{"formula": "α-cristobalite SiO2(101) with 4.9 single silanols per nm²", "case": "C atom (in C2H7HfO3; bonded to 3 H and O; one of 2 alike) of the adsorbed product of the step O-Hf(OMe)3* + H2O → O-Hf(OH)(OMe)2* + MeOH (earlier: Hf(OMe)4 monomer binds at O-H and loses OMe as MeOH), coverage 0.61 per nm²", "xc": "PBEsol ΔSCF on r2SCAN+rVV10 geometries", "remark": "its lab check passed, but had no case like this; the product may have lower forms", "C 1s core ionization energy (relative to the vacuum level of the surface with no adsorbate, calibrated using one experimental peak) [eV]": 291.83}